| Compound | Symmetry | System | Theory | Result |
|---|---|---|---|---|
| Mo3Sc2N6 | P63/mcm | - | r2SCAN meta-GGA | magnetic moment 0.00 μB per atom |
| Nb5Ge4 | Pnma | - | r2SCAN meta-GGA | bulk modulus 178 GPa |
| Rh7AsP3 | R3m | - | r2SCAN meta-GGA | density 8.82 g/cm³; energy above competing phases 61 meV/atom; cohesive energy 5.38 eV/atom; states at Fermi level 0.25 per eV per atom |
| TiGeO3 | R-3 | N_O defect | the study of a defect (r2SCAN+rVV10, along one configuration coordinate) | defect's Huang-Rhys factor 11.0; room-temperature width of the acceptor's emission band 0.54 eV |
| cobalt monogermanide(0001) surface | P-62m | slab: large | RPBE | adsorption energy of H by RPBE -0.70 eV; adsorption energy of Cl by RPBE -0.86 eV; adsorption energy of H less that of Cl by RPBE 0.15 eV |
| ThAg2In | Fm-3m | neutral In vacancy, In-rich | r2SCAN meta-GGA | formation energy 2.24 eV |
| ZnCd2HgO4 | Pc | - | r2SCAN meta-GGA | density 7.51 g/cm³; energy above competing phases 97 meV/atom; cohesive energy 2.98 eV/atom |
| MgB12C2 | C2/c | - | HSE06 hybrid DFT | calculated band gap 3.28 eV |
| GaNi6Ge2Sb | Pmc21 | - | r2SCAN meta-GGA | shear modulus 65 GPa; Young's modulus 171 GPa |
| Zr3RbTe2 | P4/nmm | - | rev-vdW-DF2 | density 4.87 g/cm³; energy above competing phases 74 meV/atom; states at Fermi level 0.60 per eV per atom |
| In3AgBa2(20-1) surface | Cm | - | r2SCAN meta-GGA | surface energy 0.45 J/m² |
| La4Mg3W3O18 | P-3 | - | HSE06 hybrid DFT | magnetic moment 0.00 μB per atom |